Simulation summary

crystal & space group & system & method & remark & result \\
\hline
gaseous W(OMe)2 & - & name: dimethoxotungsten & ωB97M-V without VV10//ωB97X-D3(BJ) & not checked against measurements; a ground state's spin is unsure & mean electronic polarisability at zero frequency 14.1 Å³ \\
bare NiSi(010), in the setting Pnma, whose b is the shortest axis & - & surface Ni atom (bonded to 4 Si, and to Br of the adsorbate; 0.2 Å above the adsorbate-free surface's top heavy atom) beside reacted SiBr4 (split into Br3Si (on Ni and Si) and Br (on Si)), coverage 0.89 per nm² & PBEsol ΔSCF on r2SCAN+rVV10 geometries & its lab check passed, but had no case like this; the thin slab distorts; the surface is metastable, as it has a lower form; other products may be lower & ΔE_B(Ni 2p3/2) relative to the substrate line -0.81 eV \\
SiMe2(NMe2)2 adsorbed on hydroxylated bixbyite Y2O3(111), with 3.1 bridging OH per nm² & - & intact molecule, surface coverage 0.52 nm^-2 & ωB97M-V//r2SCAN+rVV10 & not checked against measurements & E_slab+ads − E_slab − E_ads,free -1.17 eV \\
amorphous MoO3 with 4.1 × 10¹⁴ OH/cm² (model of Mo native oxide) & - & reaction EtOH → OEt* + H* (by O-H scission; EtOH = ethanol), slab cell with a surface area of 1.46 nm² & r2SCAN+rVV10 & this method missed its lab check on barriers; a lower path may exist; one patch of a glass that a learned potential made & activation barrier relative to the adsorbed state 1.19 eV; transition-state energy referenced to the reactants at infinite separation 0.03 eV \\
near-interface N_O plus H in an a-HfO2/a-In3GaZn2O8 stack & - & 6.4 Å from interface 1 on the amorphous In3GaZn2O8 side & HISS & one site in one model; not checked against measurements & binding energy with respect to atomic H (positive = exothermic binding), q = 0 → 0 4.15 eV; E_b(H) at E_F = E_C of a-In3GaZn2O8 (vs. free H atom, E_b > 0 means bound) 3.36 eV \\
an N dangling bond (backed by two Ga and one Al) near the interface of SiO2 on the polar faces of Al0.25Ga0.75N & - & 0.8 Å into the Al0.25Ga0.75N from interface 2, the N face, (000-1), of Al0.25Ga0.75N against SiO2, total charge 0, reaction: N• + H2 → N-H + H & RPBE + transition-state theory with a kT/h prefactor & one path at one site in one model; not checked against measurements & log10 k_r (s⁻¹, ZPE-corrected, T = 125 °C) 5.4; log10 k_r (s⁻¹, ZPE-corrected, T = 400 °C) 8.7 \\
atomic Si adsorbed on Si-terminated tetragonal MoSi2(112) precovered with 4.8 Si per nm² & - & lateral cell area: 1.24 nm² & optB88-vdW//rev-vdW-DF2 & the same calculation in rev-vdW-DF2 missed its lab check on clean surfaces; an adsorbed state may be short-lived & ΔE_f [SiH4(g)/H2(g) reference] -0.03 eV; change in adsorption energy relative to the clean surface (positive = weaker binding) -0.01 eV \\
wurtzite AlN with Ca on 8.33% of the cation sites and Hf on 8.33% of the cation sites & - & (0001) film at +1% biaxial strain, one quasi-random Al40Ca4Hf4N48 cell, single domain & LDA & not checked against measurements & piezoelectric stress constant e33 2.19 C m⁻²; piezoelectric stress constant e31 -0.67 C m⁻²; piezoelectric stress constant e15 -0.31 C m⁻²; e31,eff of a substrate-clamped thin film -1.73 C m⁻² \\
gaseous FeCl2(CO)3 & - & name: tricarbonyldichloroiron & PBE0-D3(BJ)//ωB97X-D3(BJ) & a ground state's spin is unsure & quintet-to-triplet electronic energy change 0.10 eV; ΔE_elec(singlet − quintet) 0.29 eV \\
Ir & Fm-3m & free-standing 0.77 nm thick (100) film, 4 atomic layers, with 6.7 Cl atoms/nm² adsorbed in an ordered layer on the top face, 300 K, current along [011] & PBEsol + non-self-consistent spin-orbit coupling on rescaled r2SCAN geometries & not checked against measurements & ballistic electrical conductance per unit transverse length 12.8 G₀/nm; ballistic Landauer conductance per cross-sectional area G/A 1.29 ×10¹⁵ S/m²; ratio of ballistic conductance per cross-sectional area to that of the bulk 0.665; σ/σ_bulk in the constant relaxation time approximation with τ = τ_bulk 0.377; ballistic conductance ratio G/G_clean (same crystallographic direction) 0.691 \\
Si(100)-p(2×2) (clean, buckled dimers) & - & band of the skeletal bend at N bonded to two C and Hf (mixed with the motion of the slab's own bonds; skeletal bend at Hf bonded to three N and two Si; 2 modes per cell) at the reacting site after the step Hf(NEtMe)4 → Hf(NEtMe)3* + NEtMe*, A_cell = 1.2 nm² & GGA-PBEsol & the product may have lower forms & intensity-weighted average harmonic wavenumber 394 cm⁻¹ \\
yttrium–thallium neutral-atom pair in isolation & - & collision treated classically, repulsive wall only, lowest state found, as a function of relative translational energy & scalar-relativistic ωB97M-V & not checked against measurements & transport cross-section σ_tr at E = 100 eV 5.65 Å²; transport cross-section σ_tr at E = 300 eV 3.56 Å²; transport cross-section σ_tr at E = 1000 eV 2.04 Å²; transport cross-section σ_tr at E = 3000 eV 1.12 Å² \\
TiHF3 adsorbed on the (110) facet of Al3Ti with Al as the terminating layer & - & - & RPBE//rev-vdW-DF2 & the same calculation in rev-vdW-DF2 missed its lab check & formation energy relative to Ti(s), HF(g) and H2(g) -5.45 eV \\
one Mn atom adsorbed on suspended graphene with an SW(55-77) defect & - & - & r2SCAN+rVV10 & not checked against measurements; assumes that the spin changes freely & E_b for penetration through the sheet, from the landing site 3.49 eV \\
Si-doped t-ZrO2 (P42/nmc, 6.25% Si on cation sites) & - & coherent with the (111) plane of the polar phase at -2% biaxial strain, in its own most stable orientation, one SQS supercell (Zr30Si2O64) & GGA-PBEsol & the same calculation in r2SCAN+rVV10 missed its lab check; functionals disagree widely & orientationally averaged static dielectric constant, clamped cell 215.7; static κ normal to the film at fixed strain, fourfold axis about 55° off the film normal 362.2; smallest principal component of the clamped static dielectric tensor 20.8; middle principal static relative permittivity at fixed strain 40.2; greatest principal value of the static relative permittivity tensor at zero strain change 585.9 \\
elementary step cyclo[CH(SiI2)CHCHCHCH]* → C5H5* + SiI2* on TiSi(210) (Si termination, cell axes b < c < a) & - & - & RPBE//rev-vdW-DF2 & not checked against measurements; a bond is so stretched that an adsorbate may be little more than its pieces & ΔE of reaction with adsorbates at infinite separation -0.63 eV \\
HZO (HfZrO4) & Pc, monoclinic & H_i-V_O associate, polar orthorhombic phase, Hf and Zr in alternate (001) planes, charge -1, on the O site with 2 Hf at 2.13 to 2.25 Å and 2 Zr at 2.13 to 2.26 Å, atom: O with 1 Hf at 2.10 Å and 2 Zr at 2.14 to 2.15 Å, 4.2 Å from the defect & PBEsol ΔSCF on r2SCAN geometries & such values missed their lab check & O 1s core-level shift relative to the same site in the perfect crystal -0.40 eV; ΔE_B(O 1s) relative to the perfect-crystal O site average -0.62 eV \\
polar Pca2₁ orthorhombic ZrO2 & - & coherently strained (001) film, 0% biaxial, single ferroelectric domain, 1-axis long, 3-axis parallel to the fluorite-referenced polarization & r2SCAN+rVV10 & not checked against measurements & piezoelectric stress constant e33 -1.66 C m⁻²; piezoelectric stress constant e31 -1.67 C m⁻²; piezoelectric stress constant e32 -1.91 C m⁻²; piezoelectric stress constant e15 -0.26 C m⁻²; piezoelectric stress constant e24 0.73 C m⁻² \\
[Cu(C5H8NO2)(H2O)](aq) & - & T-shaped, singlet, ligand bound by 1 amine N and 1 carboxyl O; ligand, in any protonation state: L-prolinate & B3LYP-D4/C-PCM with 12 explicit outer waters & - & d_av(Cu–N_amine) 1.958 angstrom; average Cu–O bond distance for coordinated carboxy groups 2.312 angstrom; average Cu–OH₂ bond length 1.926 angstrom; total number of HBs donated to the outer solvating waters 3; number of H-bonds accepted by the solute from the outer waters 4 \\
IGZO (InGaZnO4) & P2/m, monoclinic & point defect F_i, no cation disorder, net spin moment 2 μB in charge state +1 and 1 μB in charge state 0, charge state 0 being a metastable configuration & DD-r2SCAN & the same atoms are lower as another defect; from an extrapolated curve; such barriers missed their lab check, and real ones can be far lower & classical barrier to electron trapping by the defect in charge state +1, from configuration-coordinate curves 0.61 eV; Marcus barrier for electron capture in charge state +1 0.51 eV; classical h⁺ capture barrier (CCD curve crossing, q_initial = 0) 0.01 eV; hole capture barrier from Marcus theory (initial charge state 0) 0.02 eV \\
amorphous indium gallium zinc oxide with an atomic ratio of In:Ga:Zn = 1:3:6 & - & O atom (bonded to 1 Ga and 2 Zn; to 1 Ga and 3 Zn without the defect; 3.47 Å from the defect) at interstitial H (charge -1; as H on metal; nearest metals Zn at 1.6 Å, Zn at 1.7 Å, Zn at 2.7 Å, Zn at 3.0 Å and Zn at 3.0 Å) & HSE06 on r2SCAN geometries & such values missed their lab check; a learned potential made the glass; usually not the lowest form at this charge; the sign means little, as η is near 1 & ¹⁷O C_Q 4.09 MHz \\
amorphous indium gallium oxide with an atomic In:Ga ratio of 2:1 & - & O atom (bonded to 3 In and 1 Ga; 3.75 Å from the defect) at interstitial H (charge +1; as a hydroxyl; nearest metals Ga at 2.4 Å, In at 2.7 Å, Ga at 2.8 Å, Ga at 3.0 Å and In at 3.2 Å) & LAK on r2SCAN geometries & such values missed their lab check; a learned potential made the glass & ¹⁷O C_Q 2.21 MHz \\
As-substituted 3C-SiC (F-43m) at a doping level of 1.5×10²¹ atoms/cm³ (3.12% of C lattice positions) & - & neutral dopants on a regular lattice, r2SCAN cell of the dopant-free crystal, SOC off & r²SCAN & not checked against measurements & dopant-induced energy shift of the lowest-lying state split from the valence-band edge -0.794 eV; spectral weight w of the lowest-lying state split from the VB edge 7 %; shift caused by doping in the second lowest of the levels split from the top of the valence band 0.052 eV; Bloch spectral weight of the second level of the split VBM in order of increasing energy 91 % \\
CoSi2 & Fm-3m & fluorite-type structure, in uniaxial strain normal to (100), lateral lattice held & r²SCAN & run without spin, though a magnetic state lies lower at the highest stress; past the first instability in r2SCAN & energy relative to the unstrained structure at 45% tensile strain 928.9 meV/atom; energy relative to the unstrained structure at 48% tensile strain 1016.1 meV/atom; energy relative to the unstrained structure at 51% tensile strain 1103.4 meV/atom; energy relative to the unstrained structure at 54% tensile strain 1190.6 meV/atom; energy relative to the unstrained structure at 57% tensile strain 1277.2 meV/atom; energy relative to the unstrained structure at 60% tensile strain 1363.0 meV/atom \\
the reaction AlH(CH3)2* → Al(CH3)2* + H* on Al-terminated γ-TiAl(110) & - & - & rev-vdW-DF2 & further bonds break past the saddle & Al-H bond length in the transition state (breaking bond) 2.14 angstrom; ν‡ (magnitude of the imaginary frequency, fixed slab) 443 cm⁻¹; net Bader charge of the adsorbate at the transition state -1.22 e; ZPE(TS) − ZPE(reactant state) -0.04 eV \\
La2O3 in the amorphous state & - & one H2O molecule, site of lowest insertion energy in one supercell, nearest atom of the unperturbed glass 2.64 Å from its center, tightest contact H–O 1.54 Å & PBE0-D3(BJ) on r2SCAN+rVV10 geometries & not checked against measurements; a learned potential made the glass; for the intact gas, which may also react with the glass; a structure isn't fully relaxed & E_sol (vs. free gas, < 0 if bound) -1.45 eV \\
metal-insulator-metal structure with Pt(111) electrodes and an amorphous HfO2 dielectric & - & Pt atom (bonded to 9 Pt at 2.67 to 2.92 Å and 1 Hf at 3.44 Å; in the electrode's outer plane) in a stack & LAK ΔSCF on r2SCAN geometries & atoms' shifts narrowly missed their lab check; one small model of the interface; the stack has a lower, rebuilt form & Pt 4f chemical shift from the mean binding energy in the electrode interior -0.11 eV \\
the gas-phase ion-pair formation e⁻ + TaOI → TaI⁺ + O⁻ + e⁻ & - & - & r2SCAN-D4//ωB97X-D3(BJ) & not checked against measurements; a ground state's spin is unsure & thermodynamic energy threshold E_thr at 0 K 13.88 eV \\
SiH4 adsorbed on N(CH3)2-precovered Mo(110) with 2.7 N(CH3)2 per nm² & - & lateral cell area: 1.12 nm² & RPBE//rev-vdW-DF2 & the same calculation in rev-vdW-DF2 missed its lab check on clean surfaces; the layer rearranges into a higher form than its reference, and a lower one may exist; an adsorbed state may be short-lived; it may split as it lands & chemisorption or physisorption energy (negative if bound) -1.55 eV; change in adsorption energy relative to the clean surface (positive = weaker binding) 0.28 eV \\
gaseous RuMeF3 & - & name: trifluoro(methyl)ruthenium & r2SCAN-D4//ωB97X-D3(BJ) & not checked against measurements & anion VDE 3.49 eV \\
amorphous TiO2 film surface with an areal OH density of 4.1/nm² & - & reaction O-H* + MoCl5 → O-MoCl4* + HCl at a full inhibitor layer of butanethiol (bound by BuSH + OH* → C4H9S* + H2O; 2.7 per nm²), less one molecule per cell,, lateral cell area 1.46 nm², under 10 Pa of gas & transition-state theory on optB88-vdW//r2SCAN+rVV10 & not checked against measurements; from a constrained structure, not a true saddle; one patch of a glass that a learned potential made; the true top may be higher; with estimated vibrations & log10 of the first-order rate constant for reaction of the adsorbed species, in s⁻¹, at 400 °C 2.6 \\
clean (110) InP & - & reaction AsH2C(CH3)3(g) → AsHC(CH3)3* + H* (dissociative adsorption; AsHC(CH3)3 goes to the In atom and H to the P atom) at two top atoms that surface each other across a trough (bare In and bare P), lateral cell size 1.47 nm² & r2SCAN+rVV10 & - & length of the newly formed As–In bond in the product 2.64 angstrom; length of the newly formed H–P bond in the product 1.42 angstrom \\